PBEsol+DMFT at 600 K with a fixed double counting, paramagnetic predicts that Fe2Si (space group P-3m1) has a paramagnet's gap by DMFT of 0.0 eV, a largest instantaneous local moment along one axis by DMFT of 2.58 μB and a paramagnet's largest lasting local moment along one axis by DMFT of 2.31 μB. r2SCAN+DMFT at 600 K with a fixed double counting, paramagnetic gives Ca2NiSi (space group R3m, no. 160) a paramagnet's gap by DMFT of 0.0 eV, a mass enhancement by DMFT of 1.06, an instantaneous local moment by DMFT of 0.908 μB and a lasting local moment by DMFT of 0.03 μB. r2SCAN+DMFT at 600 K with a fixed double counting, paramagnetic gives Nb4V2Si5 (space group Ibam, no. 72) a paramagnet's gap by DMFT of 0.0 eV, a mass enhancement by DMFT of 1.14, an electronic heat capacity coefficient γ by DMFT, per formula unit of 16.8 mJ/(mol K²), a largest instantaneous local moment along one axis by DMFT of 1.80 μB and a paramagnet's largest lasting local moment along one axis by DMFT of 0.15 μB. PBEsol+DMFT at 600 K with a fixed double counting, paramagnetic predicts that Ca5Ni3 (space group I4/mcm) has a paramagnet's gap by DMFT of 0.0 eV, a mass enhancement by DMFT of 1.10, an electronic heat capacity coefficient γ by DMFT, per formula unit of 13.4 mJ/(mol K²), a largest instantaneous local moment along one axis by DMFT of 0.85 μB and a paramagnet's largest lasting local moment along one axis by DMFT of 0.00 μB. r2SCAN+DMFT at 600 K with a fixed double counting, paramagnetic gives ErNiSi (space group Pnma, no. 62) (remark: 4f levels left out; 4f moments left out) a paramagnet's gap by DMFT of 0.0 eV, a mass enhancement by DMFT of 1.10, an electronic heat capacity coefficient γ by DMFT, per formula unit of 4.4 mJ/(mol K²), a largest instantaneous local moment along one axis by DMFT of 0.99 μB and a paramagnet's largest lasting local moment along one axis by DMFT of 0.00 μB. r2SCAN+DMFT at 600 K with J = 0.4 eV and a fixed double counting, paramagnetic gives Y2Co3P4 (space group Cmce, no. 64) (j: 0.4, double counting: fixed, bands: r2scan, kelvin: 600) a paramagnet's gap by DMFT of 0.0 eV, a mass enhancement by DMFT of 1.49, an electronic heat capacity coefficient γ by DMFT, per formula unit of 18.9 mJ/(mol K²), a paramagnet's largest lasting local moment along one axis by DMFT of 0.37 μB and a largest instantaneous local moment along one axis by DMFT of 1.31 μB. PBEsol+DMFT at 600 K with a fixed double counting, paramagnetic predicts that Ag3MoTe4 (space group P-43m) (double counting: fixed, kelvin: 600) has a paramagnet's gap by DMFT of 0.0 eV, a mass enhancement by DMFT of 1.77, an electronic heat capacity coefficient γ by DMFT, per formula unit of 44.5 mJ/(mol K²), a paramagnet's largest lasting local moment along one axis by DMFT of 1.00 μB and a largest instantaneous local moment along one axis by DMFT of 1.98 μB. r2SCAN+DMFT at 600 K with a fixed double counting, paramagnetic predicts that Mn5FeCo6 (space group Cmmm, no. 65) has a paramagnet's gap by DMFT of 0.0 eV, a largest instantaneous local moment along one axis by DMFT of 3.40 μB and a paramagnet's largest lasting local moment along one axis by DMFT of 3.14 μB. PBEsol+DMFT at 600 K with a fixed double counting, paramagnetic gives NbNiB2 (space group Pnma, no. 62) a paramagnet's gap by DMFT of 0.0 eV, a mass enhancement by DMFT of 1.18, an electronic heat capacity coefficient γ by DMFT, per formula unit of 2.7 mJ/(mol K²), a largest instantaneous local moment along one axis by DMFT of 1.68 μB and a paramagnet's largest lasting local moment along one axis by DMFT of 0.08 μB. r2SCAN+DMFT at 600 K with a fixed double counting, paramagnetic predicts that Ni5Ge2 (space group P6_3cm, no. 185) has a paramagnet's gap by DMFT of 0.0 eV, a mass enhancement by DMFT of 1.39, an electronic heat capacity coefficient γ by DMFT, per formula unit of 12.2 mJ/(mol K²), a largest instantaneous local moment along one axis by DMFT of 0.99 μB and a paramagnet's largest lasting local moment along one axis by DMFT of 0.08 μB. PBEsol+DMFT at 600 K with a fixed double counting, paramagnetic gives FeCo8 (space group I4/mmm, no. 139) (double counting: fixed, bands: pbesol, kelvin: 600) a paramagnet's gap by DMFT of 0.0 eV, a paramagnet's largest lasting local moment along one axis by DMFT of 2.32 μB and a largest instantaneous local moment along one axis by DMFT of 2.64 μB. PBEsol+DMFT at 600 K with a fixed double counting, paramagnetic gives MnFe4Si3 (space group Amm2, no. 38) a paramagnet's gap by DMFT of 0.0 eV, a largest instantaneous local moment along one axis by DMFT of 2.84 μB and a paramagnet's largest lasting local moment along one axis by DMFT of 2.30 μB. PBEsol+DMFT at 600 K with a fixed double counting, paramagnetic predicts that Ti2MnCu (space group Fm-3m, no. 225) (double counting: fixed, bands: pbesol, kelvin: 600) has a paramagnet's gap by DMFT of 0.0 eV, a mass enhancement by DMFT of 1.17, an electronic heat capacity coefficient γ by DMFT, per formula unit of 10.7 mJ/(mol K²), a paramagnet's largest lasting local moment along one axis by DMFT of 0.17 μB and a largest instantaneous local moment along one axis by DMFT of 1.86 μB. PBEsol+DMFT at 600 K with a fixed double counting, paramagnetic gives Fe4Ni5 (space group I4/mmm, no. 139) (double counting: fixed, bands: pbesol, kelvin: 600) a paramagnet's gap by DMFT of 0.0 eV, a paramagnet's largest lasting local moment along one axis by DMFT of 2.26 μB and a largest instantaneous local moment along one axis by DMFT of 2.60 μB. PBEsol+DMFT at 600 K with a fixed double counting, paramagnetic gives NiIr2Se4 (space group C2/m, no. 12) a paramagnet's gap by DMFT of 0.0 eV, a mass enhancement by DMFT of 1.61, an electronic heat capacity coefficient γ by DMFT, per formula unit of 20.5 mJ/(mol K²), a largest instantaneous local moment along one axis by DMFT of 1.06 μB and a paramagnet's largest lasting local moment along one axis by DMFT of 0.48 μB. In the lab, Cr3B4 (Immm) shows a band gap of 0 eV (metallic, no gap). r2SCAN+DMFT at 600 K with a fixed double counting, paramagnetic predicts that Cr3B4 (space group Immm, no. 71) (double counting: fixed, bands: r2scan, kelvin: 600) has a paramagnet's gap by DMFT of 0.0 eV, a mass enhancement by DMFT of 1.31, an electronic heat capacity coefficient γ by DMFT, per formula unit of 12.0 mJ/(mol K²), a paramagnet's largest lasting local moment along one axis by DMFT of 0.24 μB and a largest instantaneous local moment along one axis by DMFT of 1.87 μB. PBEsol+DMFT at 600 K with a fixed double counting, paramagnetic gives NbCoB2 (space group Pnma) (double counting: fixed, bands: pbesol, kelvin: 600) a paramagnet's gap by DMFT of 0.0 eV, a mass enhancement by DMFT of 1.27, an electronic heat capacity coefficient γ by DMFT, per formula unit of 4.7 mJ/(mol K²), a paramagnet's largest lasting local moment along one axis by DMFT of 0.16 μB and a largest instantaneous local moment along one axis by DMFT of 1.68 μB. PBEsol+DMFT at 600 K with J = 0.24 eV and a fixed double counting, paramagnetic gives CuNbTe2 (space group P2_1/m, no. 11) (j: 0.24, double counting: fixed, bands: pbesol, kelvin: 600) a paramagnet's gap by DMFT of 0.0 eV, a mass enhancement by DMFT of 1.07, an electronic heat capacity coefficient γ by DMFT, per formula unit of 3.7 mJ/(mol K²), a paramagnet's largest lasting local moment along one axis by DMFT of 0.06 μB and a largest instantaneous local moment along one axis by DMFT of 1.648 μB. PBEsol+DMFT at 600 K with U = 5.7 eV and J = 0.53 eV, paramagnetic gives CrZrN2 (space group Pnma, no. 62) (u: 5.7, j: 0.53, double counting: following, bands: pbesol, kelvin: 600) a paramagnet's gap by DMFT of 0.0 eV, a mass enhancement by DMFT of 1.68, an electronic heat capacity coefficient γ by DMFT, per formula unit of 7.5 mJ/(mol K²), a paramagnet's largest lasting local moment along one axis by DMFT of 0.71 μB and a largest instantaneous local moment along one axis by DMFT of 2.00 μB. As measured, TiSi (Pnma) has a band gap of 0 eV (metallic, no gap). PBEsol+DMFT at 600 K with a fixed double counting, paramagnetic predicts that FeB-type titanium monosilicide has a paramagnet's gap by DMFT of 0.0 eV, a mass enhancement by DMFT of 1.15, an electronic heat capacity coefficient γ by DMFT, per formula unit of 1.4 mJ/(mol K²), a largest instantaneous local moment along one axis by DMFT of 1.64 μB and a paramagnet's largest lasting local moment along one axis by DMFT of 0.06 μB. PBEsol+DMFT at 600 K with a fixed double counting, paramagnetic predicts that Fe5Co6Ge (space group Immm, no. 71) has a paramagnet's gap by DMFT of 0.0 eV, a largest instantaneous local moment along one axis by DMFT of 2.73 μB and a paramagnet's largest lasting local moment along one axis by DMFT of 2.51 μB. r2SCAN+DMFT at 600 K with a fixed double counting, paramagnetic gives Fe3InSn2 (space group P6/mmm) a paramagnet's gap by DMFT of 0.0 eV, a largest instantaneous local moment along one axis by DMFT of 2.20 μB and a lasting local moment by DMFT of 1.57 μB. r2SCAN+DMFT at 600 K with a fixed double counting, paramagnetic predicts that CrRh3 (space group Pm-3m, no. 221) has a paramagnet's gap by DMFT of 0.0 eV, a largest instantaneous local moment along one axis by DMFT of 2.70 μB and a paramagnet's largest lasting local moment along one axis by DMFT of 1.77 μB. PBEsol+DMFT at 600 K with a fixed double counting, paramagnetic gives V3GeC (space group Cmcm) a paramagnet's gap by DMFT of 0.0 eV, a mass enhancement by DMFT of 1.27, an electronic heat capacity coefficient γ by DMFT, per formula unit of 9.7 mJ/(mol K²), a largest instantaneous local moment along one axis by DMFT of 1.83 μB and a paramagnet's largest lasting local moment along one axis by DMFT of 0.17 μB.